| Compound | System | Theory | Remark | Arrhenius activation energy of the reaction from the adsorbed state (250 °C) [eV] | Log10 of the rate constant of the reaction from the adsorbed state in s⁻¹ (250 °C) | Log10 of the reverse rate constant in s⁻¹ (250 °C) | Log10 of the reaction probability per collision (250 °C) |
|---|---|---|---|---|---|---|---|
| a-HfO2 with a surface OH coverage of 6.7 per nm² | reaction C5H13O3Si* + H2O → C5H14O3Si + OH* at a full inhibitor layer of trimethoxy(propyl)silane (bound by Si(nPr)(OMe)3 + H* → SiC5H13O2* + CH4O; 2.5 per nm²), supercell area 1.19 nm², p_gas = 10 Pa | transition-state theory on rev-vdW-DF2//r2SCAN+rVV10 | r2SCAN+rVV10 missed its lab check on layers' densities and losses; one patch of a glass that a learned potential made | 0.70 | 5.1 | 9.6 | -6.7 |
| a-SiO2 with a surface OH coverage of 4.1 per nm² | reaction Ru(tmm)(CO)3 → Ru(tmm)(CO)2* + CO (Ru(tmm)(CO)3 = tricarbonyl(trimethylenemethane)ruthenium) at a full inhibitor layer of 2,2,6,6-tetramethyl-3,5-heptanedione (enol) (bound by Hthd + OH* → C11H19O2* + H2O; 1.4 per nm²), supercell area 1.45 nm², p_gas = 10 Pa | transition-state theory on HSE06-D3(BJ)//r2SCAN+rVV10 | not checked against measurements; an unconfirmed saddle; one patch of a glass that a learned potential made; the reference layer relaxed to a lower form; the slab has a lower form; with estimated vibrations | 2.26 | -9.8 | 8.3 | -23.0 |